Within PBE+D3(BJ), SnPtS<sub>2</sub>Se<sub>2</sub> [P2/m] is found to have a V/N of 21.6 A^3/atom.

Within HSE06@PBE, wurtzite GaN [P63mc] (+1.5% uniaxial strain along [11-20], other dimensions held) is found to have a calculated smallest direct gap of 3.068 eV. Measurements on unstrained GaN (2H, P63mc) find a band gap of 3.4 eV.

Within PET-OMat-S (machine-learned potential), Ga2SbP2As [Imm2] (remark: without LO-TO splitting) is found to have a top zone-centre optical mode of 359 cm-1.

ordered MoS<sub>0.25</sub>Se<sub>1.75</sub> [P3m1] ((0001) in-plane biaxial strain of -3.6%) was studied in HSE06@PBE, where its calculated smallest direct gap equals 1.795 eV.

Within PBEsol, Zr<sub>3</sub>Ge<sub>3</sub>N<sub>8</sub> [C2] ((100) in-plane biaxial strain of +0.5%) is found to have an effective mass of electrons of 0.60 m0.

ordered InTe<sub>0.5</sub>Se<sub>0.25</sub>S<sub>0.25</sub> [P3m1] ([11-20] axis strained by +1%, remaining dimensions unchanged) was studied in HSE06 (remark: doubtful: the step to a band edge, which was taken from another method's bands, may not hold here), where its calculated bandgap equals 0.43 eV.

Within HSE06@PBE, a two-dimensional (2D) nanosheet of ordered AlTe<sub>0.25</sub>Se<sub>0.5</sub>S<sub>0.25</sub> is found to have a calculated smallest direct gap of 2.259 eV.

A two-dimensional (2D) nanosheet of ordered Hf<sub>0.5</sub>Zr<sub>0.5</sub>Se<sub>2</sub> (uniaxially strained by +3% along a shortest lattice vector) was studied in r2SCAN, where its ionization potential (IP) equals 5.82 eV.

Within PBE, Ca<sub>2</sub>ScVO<sub>6</sub> [I4/m] (remark: doubtful) is found to have a m<sub>h</sub>* (harmonic average over directions) of 2.239 m0.

HfZrTi2Si4 [Pm] (-1.5% uniaxial strain along [001]) was studied in PET-OMAD-S (machine-learned potential), where its V/N equals 15.7 A^3/atom.

orthorhombic RuTe<sub>2</sub> was studied in PBEsol, where its wavenumber of the lowest-lying optical phonon at the Brillouin zone centre (negative if imaginary) equals 101.6 cm-1.

Within PET-OMat-S (machine-learned potential), Cu5Zn8 [I-43m] is found to have an enthalpy of formation of -0.10 eV atom⁻¹. As measured, it has a formation enthalpy of -158 kJ/mol (298 K).

Within PBEsol, Ca<sub>3</sub>Hf<sub>3</sub>Ge<sub>2</sub>C<sub>2</sub> [P-4m2] is found to have a V/N of 19.1 A^3/atom.

CuSn2SbCl8 [P4mm] was studied in PBE, where its calculated bandgap equals 0.40 eV.

Ta<sub>3</sub>VO<sub>10</sub> [Pm] (P = 10 GPa) was studied in r2SCANh, where its calculated smallest direct gap equals 2.853 eV.

Within PBEsol, Bi<sub>2</sub>TiCoO<sub>6</sub> [Fm-3m] is found to have an enthalpy of formation of -1.61 eV atom⁻¹.